Simulation summary

compound & symmetry & system & functional & remark & surface energy [J/m2] \\
\hline
(10$\bar{1}$0)-oriented trigonal In$_{3}$PAs$_{2}$ surface & P$\bar{3}$m1 & 3.4 Å film & MS-B86bl & doubtful: it includes the strain energy of another functional's geometry & 0.42 \\
(110)-oriented monoclinic Mo-Ag compound Mo$_{5}$Ag surface & C2/m & 7.7 Å film & DFT (LDA) & doubtful: it includes the strain energy of another functional's geometry & 2.87 \\